Computed values

ordered GeS0.5Se0.25Te0.25 (Pm), neutral selenium vacancy (V_Se), 32-atom supercell, elemental reference states
functional: rVV10
formation energy: 1.95 eV

cubic WO3, neutral argon interstitial defect (Ar_i), oxygen-rich, 32 atoms/cell
functional: GGA-PBEsol
formation energy: 1.77 eV

HfSSe, neutral hafnium vacancy (V_Hf) (next to 1 S and 5 Se) in a sheet, 27-atom supercell, elemental reference states
functional: MACE-MPA-0 (machine-learned potential)
formation energy: 6.18 eV

In3NAs2 (P3m1), neutral native indium interstitial (In_i), 24-atom supercell, elemental reference states
functional: PET-OMAD-S (machine-learned potential)
formation energy: 1.11 eV

NaBiSeTe (R3m), neutral sodium vacancy (V_Na), 28-atom supercell, elemental reference states
functional: GGA-PBE
formation energy: 2.51 eV

ordered W0.75Mo0.25O3 (P4), neutral molybdenum-on-tungsten antisite (Mo_W) (site 3 of 3), 32-atom supercell, elemental reference states
functional: WC
remark: doubtful: it includes the strain energy of another functional's geometry
formation energy: 0.97 eV

TiMoS2Se2 (P-6m2), neutral sulfur-on-molybdenum antisite (S_Mo), 24-atom supercell, elemental reference states
functional: PBE+D3(BJ)
formation energy: 4.40 eV

InGaAl2O6 (R3), neutral In-on-Al antisite (site 2 of 2), 40-atom cell, from the pure elements
functional: GGA-PBEsol
formation energy: 4.36 eV

ordered Hf0.75Zr0.25Se2 (P2/m), neutral selenium vacancy (V_Se) (site 4 of 4), 24-atom supercell, elemental reference states
functional: LDA
remark: doubtful: it includes the strain energy of another functional's geometry
formation energy: 3.76 eV

GeBiSbS4 (R3m), neutral germanium-on-bismuth antisite (Ge_Bi), 28-atom supercell, elemental reference states
functional: rVV10
formation energy: 0.17 eV

Li3AsO4 (Pmn21), neutral oxygen vacancy (V_O) (site 1 of 3), 32-atom supercell, elemental reference states
functional: revPBE+D3(BJ)
remark: doubtful: it includes the strain energy of another functional's geometry
formation energy: 3.22 eV

tetragonal WSi2 (I4/mmm), neutral Si-on-W antisite, 27-atom cell, W-rich
functional: GGA-PBEsol
formation energy: 5.18 eV